Simulation summary

When the carbon-depositing step CH3N(C)CH* → CH3NCH* + C* on the (111) face of rhodium is calculated with harmonic transition-state theory on RPBE//rev-vdW-DF2, the log₁₀ of the forward rate constant kf (s⁻¹) at 200 °C is 3.1, the log₁₀ of the forward rate constant kf (s⁻¹) at 300 °C is 4.8, the log₁₀ of the forward rate constant kf (s⁻¹) at 400 °C is 6.0 and the log₁₀(k_−1/s⁻¹), reverse step, per site with θ = 1 for each reacting adsorbate, T = 300 °C is 2.4.

When the reaction AlHF2* → AlF2* + H* on Al-terminated RuAl(100) is calculated with harmonic transition-state theory on rev-vdW-DF2 (remark: this method missed its lab check on barriers), the log₁₀ of the forward rate constant kf (s⁻¹) at 200 °C is 1.8, the log₁₀ of the forward rate constant kf (s⁻¹) at 300 °C is 3.8, the log₁₀ of the forward rate constant kf (s⁻¹) at 400 °C is 5.2, the log₁₀(k_−1/s⁻¹), reverse step, per site with θ = 1 for each reacting adsorbate, T = 300 °C is 8.9 and the log10 of the reaction probability per gas-surface collision at 300 °C is 0.0.

When the reaction P2* → 2 P* on Al-terminated θ-CuAl2(001) is calculated with harmonic transition-state theory on r²SCAN+rVV10//rev-vdW-DF2 (remark: the same calculation in rev-vdW-DF2 missed its lab check on barriers; the surface itself rearranges), the log₁₀ of the forward rate constant kf (s⁻¹) at 200 °C is 12.0, the log₁₀ of the forward rate constant kf (s⁻¹) at 300 °C is 12.1 and the log₁₀ of the forward rate constant kf (s⁻¹) at 400 °C is 12.2.

When the NH3* + Cl* -> NH2* + HCl* step on the Si-terminated tetragonal MoSi2(112) slab is calculated with harmonic transition-state theory on optB88-vdW//rev-vdW-DF2 (remark: the same calculation in rev-vdW-DF2 missed its lab check on barriers; a lower minimum lies just before the saddle), the common logarithm of the rate constant of the forward reaction in s⁻¹ per site, at 200 °C and unit coverages is 3.3, the common logarithm of the rate constant of the forward reaction in s⁻¹ per site, at 300 °C and unit coverages is 5.2 and the common logarithm of the rate constant of the forward reaction in s⁻¹ per site, at 400 °C and unit coverages is 6.6.

We ran harmonic transition-state theory on rev-vdW-DF2 on the surface reaction CH2C(C)CH_ads → CH2CC_ads + CH_ads over Ru(10-11) (remark: this method missed its lab check on barriers) and found that its log₁₀ of the forward rate constant kf (s⁻¹) at 200 °C is 6.6, its log₁₀ of the forward rate constant kf (s⁻¹) at 300 °C is 7.8, its log₁₀ of the forward rate constant kf (s⁻¹) at 400 °C is 8.6 and its log₁₀(k_−1/s⁻¹), reverse step, per site with θ = 1 for each reacting adsorbate, T = 300 °C is -0.2.

When the reaction Ti(N(CH3)2)2(HCl)(NH)* → Ti(N(CH3)2)2(NH)* + HCl* on N/Ti-terminated TiN(100) is calculated with harmonic transition-state theory on optB88-vdW//rev-vdW-DF2 (remark: the same calculation in rev-vdW-DF2 missed its lab check on barriers; only an estimate, as no saddle converged; a reactant or product has no intact minimum; further bonds break past the saddle), the log₁₀ of the forward rate constant kf (s⁻¹) at 200 °C is 11.5, the log₁₀ of the forward rate constant kf (s⁻¹) at 300 °C is 11.9 and the log₁₀ of the forward rate constant kf (s⁻¹) at 400 °C is 12.3.

When the elementary step *Co(tmeda)Cl2 + *AlI3 → *Co(tmeda)Cl + *AlClI3 on CoAl(110) (Al/Co-terminated) (tmeda: tetramethylethylenediamine) is calculated with harmonic transition-state theory on rev-vdW-DF2 (remark: this method missed its lab check on barriers; an adsorbate has partly split; only an estimate, as no saddle converged; further bonds break past the saddle), the common logarithm of the rate constant of the forward reaction in s⁻¹ per site, at 200 °C and unit coverages is 10.3, the common logarithm of the rate constant of the forward reaction in s⁻¹ per site, at 300 °C and unit coverages is 10.8 and the common logarithm of the rate constant of the forward reaction in s⁻¹ per site, at 400 °C and unit coverages is 11.1.

When loss of the N(CH3)2 ligand from Mo(N(CH3)2)* to the Mo(321) surface, leaving Mo* is calculated with harmonic transition-state theory on optB88-vdW//rev-vdW-DF2 (remark: the same calculation in rev-vdW-DF2 missed its lab check on barriers), the log₁₀ of the forward rate constant kf (s⁻¹) at 200 °C is 9.0, the log₁₀ of the forward rate constant kf (s⁻¹) at 300 °C is 9.7, the log₁₀ of the forward rate constant kf (s⁻¹) at 400 °C is 10.1 and the log₁₀(k_−1/s⁻¹), reverse step, per site with θ = 1 for each reacting adsorbate, T = 300 °C is 6.3.